Calculated properties

Na3SnSiO4(BO3) (P21/m)
functional: HSE06
computed direct band gap: 4.90 eV
computed SOC-corrected band gap: 4.90 eV
computed lowest direct bandgap including spin-orbit interaction: 4.90 eV

MgMo2O2(PO4)2 (P1, triclinic)
functional: r²SCAN+U
CBM effective mass: 1.60 m0

MgPd8As2 (Cm, monoclinic)
functional: r2SCAN
density of electronic states at εF: 0.38 per eV per atom

YRh2Bi (P4/mmm, tetragonal)
functional: r2SCAN
formation energy per atom: -0.55 eV/atom